First-principles data

crystal & space group & system & method & remark & result \\
\hline
AuCd-type MoPt & - & under biaxial strain of -2.4% in the (010) plane & DFT-HSE06 & - & DOS near E$_F$ (about ±0.2 eV) 0.445 states/eV per atom; mean magnitude of the group velocity on the Fermi surface 5.133 10⁵ m/s; elastic strain energy 39.17 meV/atom; direction-averaged in-plane stress σ$_{ip}$ (positive for tension) -17.51 GPa \\
B2 RuAl & Pm$\bar{3}$m & [001]–[110] shear strain: +1.5% & DFT-PBEsol & - & DOS near E$_F$ (about ±0.2 eV) 0.779 states/eV per atom; mean magnitude of the group velocity on the Fermi surface 5.651 10⁵ m/s; elastic strain energy 1.269 meV/atom; σ$_{shear}$ 2.067 GPa \\
cubic MgIr$_2$In & Fm$\bar{3}$m & - & DFT-HSE06 & - & DOS near E$_F$ (about ±0.2 eV) 0.220 states/eV per atom; mean magnitude of the group velocity on the Fermi surface 11.58 10⁵ m/s \\
monoclinic CsAgAlF$_6$ & C2 & - & DFT-PBEsol & - & DOS near E$_F$ (about ±0.2 eV) 0.670 states/eV per atom \\
tetragonal HfTiAl$_2$ & P4/mmm & [001]–[110] shear strain: +3% & MS-PBEl & - & DOS near E$_F$ (about ±0.2 eV) 0.752 states/eV per atom; mean magnitude of the group velocity on the Fermi surface 4.371 10⁵ m/s; elastic strain energy 5.353 meV/atom; σ$_{shear}$ 3.262 GPa \\
trigonal Ca$_2$LaS$_3$ & P$\bar{3}$m1 & - & DFT-HSE06 & - & DOS near E$_F$ (about ±0.2 eV) 0.218 states/eV per atom \\
tetragonal Hf$_2$ZrAg & P4/mmm & - & DFT-PBEsol & - & DOS near E$_F$ (about ±0.2 eV) 0.740 states/eV per atom; mean magnitude of the group velocity on the Fermi surface 3.233 10⁵ m/s; VRH shear modulus G 51.20 GPa; E$_{VRH}$ 134.0 GPa; C11 194.4 GPa; C12 54.04 GPa \\
cubic ScRh$_2$In & Fm$\bar{3}$m & - & DFT-r2SCAN & - & DOS near E$_F$ (about ±0.2 eV) 0.219 states/eV per atom; mean magnitude of the group velocity on the Fermi surface 4.824 10⁵ m/s \\
trigonal YHf$_2$N$_3$ & P$\bar{3}$m1 & - & rev-vdW-DF2 & - & DOS near E$_F$ (about ±0.2 eV) 0.249 states/eV per atom \\
cubic Sr$_3$InO & Pm$\bar{3}$m & under biaxial strain of -2% in the (001) plane & HSE03 & - & DOS near E$_F$ (about ±0.2 eV) 0.666 states/eV per atom; direction-averaged in-plane stress σ$_{ip}$ (positive for tension) -0.950 GPa \\
Hf3V2CN4 & P3m1 & - & DFT-HSE06 & - & DOS near E$_F$ (about ±0.2 eV) 0.168 states/eV per atom; spin polarization ratio near the Fermi energy 24.65 %; largest single-site spin moment (m$_{max}$) 0.766 μB \\
cubic VRh$_7$ & Fm$\bar{3}$m & - & PBEsol+SOC & - & DOS near E$_F$ (about ±0.2 eV) 0.981 states/eV per atom \\
rhombohedral Ta$_2$GaC & R$\bar{3}$m & - & DFT-HSE06 & - & DOS near E$_F$ (about ±0.2 eV) 0.368 states/eV per atom; mean magnitude of the group velocity on the Fermi surface 6.038 10⁵ m/s \\
tetragonal Mg$_2$Sc$_2$Ni & I4/mmm & under biaxial strain of -1% in the (001) plane & DFT-PBEsol & - & DOS near E$_F$ (about ±0.2 eV) 0.591 states/eV per atom; elastic strain energy 1.133 meV/atom; direction-averaged in-plane stress σ$_{ip}$ (positive for tension) -0.673 GPa \\
rhombohedral BaPtCuZn & R3m & - & WC & - & DOS near E$_F$ (about ±0.2 eV) 0.439 states/eV per atom \\
tetragonal HfTiMoNi & P4mm & fixed HfTiMoPd cell & DFT-HSE06 & - & DOS near E$_F$ (about ±0.2 eV) 0.600 states/eV per atom; mean magnitude of the group velocity on the Fermi surface 4.614 10⁵ m/s \\
orthorhombic Mg$_3$Pt$_2$Cu & Cmmm & - & DFT-r2SCAN & - & DOS near E$_F$ (about ±0.2 eV) 0.320 states/eV per atom \\
TaNi5 & P-62m & - & DFT-PBEsol & - & DOS near E$_F$ (about ±0.2 eV) 0.787 states/eV per atom; VRH shear modulus G 84.83 GPa; E$_{VRH}$ 227.8 GPa; C11 354.4 GPa; C12 204.8 GPa; C13 161.0 GPa \\
tetragonal Zn$_3$Al & I4/mmm & - & DFT-r2SCAN & - & DOS near E$_F$ (about ±0.2 eV) 0.290 states/eV per atom; mean magnitude of the group velocity on the Fermi surface 14.47 10⁵ m/s; direction-averaged Drude plasma frequency 11.66 eV; unscreened plasma energy in the basal plane 11.86 eV; bare c-axis plasma frequency ω$_p$,c 11.24 eV; direction-averaged ρλ 5.994 10⁻¹⁶ Ω m² \\
In2GaN2As & P3m1 & - & DFT-PBEsol & - & DOS near E$_F$ (about ±0.2 eV) 0.240 states/eV per atom; VRH shear modulus G 33.12 GPa; E$_{VRH}$ 88.90 GPa; C11 138.4 GPa; C12 60.05 GPa; C13 67.95 GPa \\
InCu2Sb & R-3m & - & DFT-HSE06 & doubtful: it relaxed to a cell whose proportions differ from the given one's by over 8% & DOS near E$_F$ (about ±0.2 eV) 0.307 states/eV per atom; mean magnitude of the group velocity on the Fermi surface 11.77 10⁵ m/s; C11 99.00 GPa; C12 44.12 GPa; C13 36.68 GPa; C33 53.36 GPa \\
Co3Pt & Pm-3m & - & r2SCAN+SOC & - & DOS near E$_F$ (about ±0.2 eV) 0.736 states/eV per atom; largest single-site spin moment (m$_{max}$) 2.061 μB; maximum magnitude of the site-projected orbital moment 0.076 μB \\
orthorhombic Hf$_2$RuN$_3$ & Immm & fixed Hf$_2$NbN$_3$ cell & DFT-r2SCAN & - & DOS near E$_F$ (about ±0.2 eV) 0.236 states/eV per atom \\
BaAuInGa2 & Imm2 & - & DFT-HSE06 & - & DOS near E$_F$ (about ±0.2 eV) 0.353 states/eV per atom \\